Computed values

HSE06 ΔSCF on r2SCAN+rVV10 geometries run on clean (110) surface of InP, In atom (in C2H6In; bonded to 2 C, and to 2 P of the surface) of the adsorbed product of the step InMe3 → InMe2* + Me*, surface coverage 0.68 nm⁻² (remark: its lab check passed, but had no case like this; its calibration, in a metal, may not carry over; the product may have lower forms) finished: BE(In 3d5/2) relative to E_vac of the surface prior to adsorption (single-line experimental calibration) = 449.33 eV
r2SCAN ΔSCF on r2SCAN+rVV10 geometries run on clean (111) facet of bixbyite-structured In₂O₃, surface In atom (bonded to 4 O, and to 2 F of the adsorbate; 1.0 Å below the adsorbate-free surface's top heavy atom) beside reacted WF6 (split into F5W (on In and O) and F (on In)), surface coverage 0.56 nm⁻² (remark: its lab check passed, but had no case like this; its calibration, in a metal, may not carry over; other products may be lower) finished: BE(In 3d5/2) relative to E_vac of the surface prior to adsorption (single-line experimental calibration) = 449.80 eV